Computed values

| compound | symmetry | functional | largest atomic moment [μB] | magnetisation [T] | lead of parallel spins over the best other order [meV per magnetic atom] |
|---|---|---|---|---|---|
| Br2 H1 W1 | Cmcm | r²SCAN+U+rVV10 | 1.04 | 0.00 | -514.8 |